When Ge on Be's site in wurtzite BeO (space group P63mc) (charge +2) is calculated with PBEsol, the Ge–O interatomic distance (3 closest O neighbours) is 1.77 Å, the radial force constant k_r between Ge and each of its 3 nearest O neighbours is 23.1 eV/Å², the interatomic distance r(Ge–O) to the 4th closest O atom is 1.78 Å and the spring constant along the line from germanium to the 4th closest oxygen atom is 20.7 eV/Å². We ran HSE06 on Ge on Ga's site in α-Ga2O3 (space group R-3c) (charge +1) and found that its Ge–O interatomic distance (3 closest O neighbours) is 1.87 Å, its radial force constant k_r between Ge and each of its 3 nearest O neighbours is 8.9 eV/Å², its d(Ge–O) for the 4th–6th nearest O atoms is 1.97 Å and its k_stretch(Ge–O) for the 4th–6th nearest O is 3.0 eV/Å². When germanium at the aluminum position (Ge(Al)) in sapphire (aluminum(III) oxide) (charge +1) is calculated with HSE06, the Ge–O interatomic distance (3 closest O neighbours) is 1.85 Å, the radial force constant k_r between Ge and each of its 3 nearest O neighbours is 11.3 eV/Å², the d(Ge–O) for the 4th–6th nearest O atoms is 1.95 Å and the k_stretch(Ge–O) for the 4th–6th nearest O is 4.4 eV/Å². We ran HSE06 on Ge on In's site in bixbyite In2O3 (space group Ia-3) (S6-symmetric In site, charge +1) and found that its Ge–O interatomic distance (6 closest O neighbours) is 1.96 Å and its radial force constant k_r between Ge and each of its 6 nearest O neighbours is 3.3 eV/Å².